First-principles data

[rev-vdW-DF2] HCOOH adsorbed on Ru(0001) precovered with 2.9 tmm per nm², 1.02 nm² cell, tmm: trimethylenemethane: d(O_ads–Ru_surf), shortest = 2.09 Å, d(C_ads–Ru_surf), shortest = 2.14 Å, d_max(O-C) within the adsorbate = 1.51 Å, C–H bond length in the adsorbate = 1.11 Å, O–H bond length in the adsorbate = 0.98 Å